Q: What does rev-vdW-DF2 give for the elementary step Al(CH$_{3}$)$_{2}$* + TaBr$_{5}$* → Al(CH$_{3}$)$_{2}$Br* + TaBr$_{4}$* on Al-terminated Al$_{3}$Ta(110)?
A: The stretched Ta-Br bond length in the TS geometry (bond breaking) is 3.09 Å, the length of the forming Al-Br bond in the transition state is 3.04 Å, the ν$_{imag}$ of the transition state (magnitude, slab frozen) is 21 cm-1, the transition-state net Bader charge of the adsorbate is -1.97 e and the ZPE(TS) − ZPE(reactant state) is 0.00 eV.

Q: What does ωB97M-V//ωB97X-D3(BJ) give for the gas-phase dissociative electron attachment e⁻ + RhCp(CO)(NMe3) → RhCp(CO)⁻ + NMe3 (remark: not checked against measurements)?
A: The thermodynamic energy threshold E$_{thr}$ at 0 K is -0.02 eV.

Q: What does transition-state theory with Eckart tunneling on CCSD(T)//ωB97X-D3(BJ) give for the insertion SiHCl$_{3}$(g) + SiCl$_{2}$(g) → SiHCl$_{2}$SiCl$_{3}$(g) (remark: the same calculation in ωB97M-V missed its lab check on rates; may be far slower at low pressure)?
A: The common logarithm of the high-pressure limiting rate coefficient in cm³ molecule⁻¹ s⁻¹ at 100 °C is -23.2, the common logarithm of the high-pressure limiting rate coefficient in cm³ molecule⁻¹ s⁻¹ at 200 °C is -21.5, the common logarithm of the high-pressure limiting rate coefficient in cm³ molecule⁻¹ s⁻¹ at 300 °C is -20.3 and the common logarithm of the high-pressure limiting rate coefficient in cm³ molecule⁻¹ s⁻¹ at 400 °C is -19.5.

Q: What does PBEsol give for the (112) surface plane of CoSi$_{2}$ (fluorite structure, unreconstructed, terrace ending in a whole Si-Co-Si layer, vicinal to (111), second lowest-energy edge termination in PBEsol at midway chemical potentials, whose least coordinated atom is Si with 5 neighbours, stoichiometric) (remark: not checked against measurements)?
A: The work function φ is 4.89 eV.

Q: What does PBE0-D3(BJ)//ωB97X-D3(BJ) give for gaseous GeFI2 (name: fluorodiiodogermyl radical) (remark: not checked against measurements)?
A: The IP_vert is 8.85 eV, the adiabatic ionization energy is 8.11 eV and the electron affinity (adiabatic) is 3.68 eV.

Task: estimate the HSE06-D3(BJ)//r2SCAN+rVV10 result for the reaction SiH4(g) → SiH3* + H* (dissociative adsorption) at the two atoms of one dimer (bare Si and bare Si) on 2×1-reconstructed Si(001), otherwise Cl-terminated (2.36 nm² cell) (remark: not checked against measurements).
Answer: adsorption energy before reaction (negative if bound) -0.68 eV and overall reaction energy, from the separated reactants to the product -2.50 eV

Task: estimate the r2SCAN result for an O atom (bonded to 2 In and 2 Ga; 3.01 Å from the defect) at an O vacancy holding one H (charge -1; as H on metal; the missing O was bonded to 1 In and 2 Ga; nearest metals Ga at 1.9 Å, Ga at 2.0 Å, In at 2.2 Å, In at 3.1 Å and Ga at 3.2 Å) in a-In-Ga-O (cation ratio In:Ga = 1:1) (remark: such values missed their lab check; a learned potential made the glass; it may ionize in a larger cell; metals trap two of the electrons, and in HSE06 such forms are almost never as stable as charge +1).
Answer: ¹⁷O quadrupolar coupling constant C_Q 3.22 MHz and quadrupolar asymmetry parameter η$_{Q}$ 0.09

Q: What does LAK on r2SCAN geometries give for an O atom (bonded to 1 In and 3 Zn; 2.46 Å from the defect) at an O vacancy holding one H (charge +1; as H on metal; the missing O was bonded to 2 In and 2 Zn; nearest metals In at 2.0 Å, Zn at 2.2 Å, Zn at 2.2 Å, In at 2.6 Å and Zn at 3.2 Å) in amorphous-phase InGaZnO$_{4}$ (remark: such values missed their lab check; a learned potential made the glass)?
A: The ¹⁷O quadrupolar coupling constant C_Q is 1.83 MHz.